{"compound": "hydroxylated hexagonal La2O3(0001), with 10.0 OH per nm²", "system": "reaction O-H* + HfCl4 → O-HfCl3* + HCl, 1.20 nm² cell, gas at 10 Pa", "method": "transition-state theory on HSE06-D3(BJ)//r2SCAN+rVV10", "remark": "not checked against measurements; other bonds change too; the slab has a lower form; the surface has many forms, and lower ones may exist", "log10 of the first-order rate constant for desorption of the gaseous product in s⁻¹ at 250 °C": 10.5}
{"compound": "disordered RuO2 layer on Ru(0001), with 3.8 OH per nm² (a model of ruthenium's native oxide), carrying the product of O-H* + MoOCl4 → O-MoOCl3* + HCl", "system": "reaction MoOCl3* + H2 → MoHOCl2* + HCl, 1.57 nm² cell, gas at 10 Pa", "method": "transition-state theory on r2SCAN+rVV10", "remark": "not checked against measurements; one patch of a glass that a learned potential made", "log10 of the first-order rate constant for desorption of the gaseous product in s⁻¹ at 250 °C": 11.9, "log10 γ (γ = reaction probability per collision) at 250 °C": -11.8}
{"compound": "non-crystalline SiO2 with 4.1 surface OH groups per square nanometer", "system": "reaction O-H* + Ir(acac)3 → O-Ir(acac)2* + Hacac (Ir(acac)3 = tris(acetylacetonato)iridium) at a full inhibitor layer of (dimethylamino)trimethylsilane (bound by SiMe3(NMe2) + H* → SiC3H9* + C2H7N; 2.8 per nm²), less one molecule per cell,, in-plane cell area 1.45 nm², pressure of the gas 10 Pa", "method": "transition-state theory on HSE06-D3(BJ)//r2SCAN+rVV10", "remark": "not checked against measurements; one patch of a glass that a learned potential made; the slab has a lower form; with estimated vibrations", "log10 of the first-order rate constant for desorption of the gaseous product in s⁻¹ at 250 °C": 12.3}
{"compound": "(110)-oriented silicon terminated with one hydrogen per topmost surface atom", "system": "reaction Si-H* + MoO2Cl2 → Si-Cl* + MoHO2Cl, in-plane cell area 1.25 nm², pressure of the gas 10 Pa", "method": "transition-state theory on HSE06-D3(BJ)//r2SCAN+rVV10", "remark": "not checked against measurements", "log10 of the first-order rate constant for desorption of the gaseous product in s⁻¹ at 250 °C": 12.4}
{"compound": "HfO2(-111) (monoclinic, hydroxylated, terminal OH 2.3/nm², bridging OH 2.3/nm²)", "system": "reaction [C6H6N]* + MoCl5 → Cl* + [C6H6N]MoCl4 at a full inhibitor layer of aniline (bound by aniline + OH* → C6H6N* + H2O; 4.6 per nm²), in-plane cell area 1.31 nm², pressure of the gas 10 Pa", "method": "transition-state theory on HSE06-D3(BJ)//r2SCAN+rVV10", "remark": "not checked against measurements; with estimated vibrations", "log10 of the first-order rate constant for desorption of the gaseous product in s⁻¹ at 400 °C": 12.8}
{"compound": "amorphous TiO2 with 4.1 OH per nm²", "system": "reaction [C4H9O3P]H* + Ru(EtCp)2 → [C4H9O3P]Ru(EtCp)* + EtCpH (Ru(EtCp)2 = bis(ethylcyclopentadienyl)ruthenium) at a full inhibitor layer of butylphosphonic acid (bound by BuPO3H2 + OH* → PC4H10O3* + H2O; 3.4 per nm²), 1.46 nm² cell, gas at 10 Pa", "method": "transition-state theory on rev-vdW-DF2//r2SCAN+rVV10", "remark": "not checked against measurements; one patch of a glass that a learned potential made; with estimated vibrations", "log10 of the first-order rate constant for desorption of the gaseous product in s⁻¹ at 250 °C": 6.2}
{"compound": "bare TiN(100)", "system": "reaction C8H11O2Si* + H2 → C8H12O2Si + H* at a full inhibitor layer of trimethoxy(phenyl)silane (bound by SiPh(OMe)3 → SiC8H11O2* + CH3O*; 1.1 per nm²), 1.78 nm² cell, gas at 10 Pa", "method": "transition-state theory on r2SCAN+rVV10", "remark": "this method missed its lab check on layers' densities and losses; its electronic state is in doubt; other bonds change too", "log10 of the first-order rate constant for desorption of the gaseous product in s⁻¹ at 250 °C": 11.5, "log10 γ (γ = reaction probability per collision) at 250 °C": -24.1}
{"compound": "hydroxylated monoclinic ZrO2(-111), with 4.5 bridging OH per nm², carrying the product of Ru(chd)(CO)3 → Ru(chd)(CO)2* + CO", "system": "reaction Ru(chd)(CO)2* + H2 → Ru(chd)(CO)2(H2) (which leaves the surface), in-plane cell area 1.33 nm², pressure of the gas 10 Pa", "method": "transition-state theory on r2SCAN+rVV10", "remark": "not checked against measurements", "log10 of the first-order rate constant for desorption of the gaseous product in s⁻¹ at 250 °C": 11.8, "log10 γ (γ = reaction probability per collision) at 250 °C": -7.9}
{"compound": "bare Cu(111) surface", "system": "reaction C8H20NSi* + H2O → SiMe2(nBu)(NMe2) + OH* at a full inhibitor layer of butyl(dimethylamino)dimethylsilane (bound by SiMe2(nBu)(NMe2) → SiC8H20N* + ½ H2; 1.3 per nm²), in-plane cell area 1.48 nm², pressure of the gas 10 Pa", "method": "transition-state theory on r2SCAN+rVV10", "remark": "this method missed its lab check on layers' densities and losses", "log10 of the first-order rate constant for desorption of the gaseous product in s⁻¹ at 250 °C": 7.6, "log10 γ (γ = reaction probability per collision) at 250 °C": -10.3}
{"compound": "Si0.5Ge0.5(100)-(2×1), with one H on each dimer atom", "system": "reaction Ge-H* + B2H6 → Ge-B2H5* + H2, 1.22 nm² cell, gas at 10 Pa", "method": "transition-state theory on optB88-vdW//r2SCAN+rVV10", "remark": "not checked against measurements; one random arrangement of the alloy; other bonds change too", "log10 of the first-order rate constant for desorption of the gaseous product in s⁻¹ at 250 °C": 12.0}
{"compound": "bare Mo(110)", "system": "reaction [O]* + Ru(tmm)(CO)3 → [O]Ru(tmm)(CO)2* + CO (Ru(tmm)(CO)3 = tricarbonyl(trimethylenemethane)ruthenium) at a full inhibitor layer of acetic acid (bound by AcOH → C2H3O* + O* + ½ H2; 3.9 per nm²), less one molecule per cell,, 1.54 nm² cell, gas at 10 Pa", "method": "transition-state theory on r2SCAN+rVV10", "remark": "not checked against measurements; with estimated vibrations", "log10 of the first-order rate constant for desorption of the gaseous product in s⁻¹ at 250 °C": -2.2}
{"compound": "amorphous WO3 with 4.1 OH per nm² (a model of tungsten's native oxide), carrying the product of O-H* + MoO2Br2 → O-MoO2Br* + HBr", "system": "reaction MoO2Br* + H2 → MoHO2* + HBr, 1.46 nm² cell, gas at 10 Pa", "method": "transition-state theory on r2SCAN+rVV10", "remark": "not checked against measurements; one patch of a glass that a learned potential made", "log10 of the first-order rate constant for desorption of the gaseous product in s⁻¹ at 250 °C": 11.2, "log10 γ (γ = reaction probability per collision) at 250 °C": -12.4}
{"compound": "bare Ru(0001)", "system": "reaction [C6H5N]H* + Hf(NEtMe)4 → [C6H5N]Hf(NEtMe)3* + HNEtMe (Hf(NEtMe)4 = tetrakis(ethylmethylamido)hafnium) at a full inhibitor layer of aniline (bound by aniline → C6H6N* + ½ H2; 1.9 per nm²), 1.57 nm² cell, gas at 10 Pa", "method": "transition-state theory on r2SCAN+rVV10", "remark": "not checked against measurements; with estimated vibrations", "log10 of the first-order rate constant for desorption of the gaseous product in s⁻¹ at 250 °C": 12.5}
{"compound": "bare W(110) surface", "system": "reaction [C3H5O]* + Hf(NMe2)4 → NMe2* + [C3H5O]Hf(NMe2)3 (Hf(NMe2)4 = tetrakis(dimethylamido)hafnium) at a full inhibitor layer of acetone (bound by acetone → C3H5O* + ½ H2; 4.7 per nm²), in-plane cell area 1.48 nm², pressure of the gas 10 Pa", "method": "transition-state theory on r2SCAN+rVV10", "remark": "not checked against measurements; with estimated vibrations", "log10 of the first-order rate constant for desorption of the gaseous product in s⁻¹ at 250 °C": 13.0, "log10 γ (γ = reaction probability per collision) at 250 °C": -20.5}
{"compound": "β-Si3N4(0001) with 6.0 OH and 6.0 NH per nm², carrying the product of O-H* + MoCp2H2 → O-MoH(C5H5)2* + H2", "system": "reaction MoH(C5H5)2* + H2 → MoH2(C5H5)2* + H* (with that H on an atom that held the fragment, and then MoC10H12 leaves to the gas), in-plane cell area 1.50 nm², pressure of the gas 10 Pa", "method": "transition-state theory on r2SCAN+rVV10", "remark": "not checked against measurements; the slab has a lower form", "log10 of the first-order rate constant for desorption of the gaseous product in s⁻¹ at 250 °C": 10.6, "log10 γ (γ = reaction probability per collision) at 250 °C": -15.8}
{"compound": "OH-terminated wurtzite ZnO(0001) with a bridging hydroxyl density of 5.6 nm⁻²", "system": "reaction C4H9S* → C4H8 + SH* at a full inhibitor layer of butanethiol (bound by BuSH + OH* → C4H9S* + H2O; 5.5 per nm²), lateral cell area: 1.44 nm²", "method": "transition-state theory on r2SCAN+rVV10", "remark": "this method missed its lab check on layers' densities and losses; the polar slab has an unscreened field", "log10 of the first-order rate constant for desorption of the gaseous product in s⁻¹ at 250 °C": 12.9}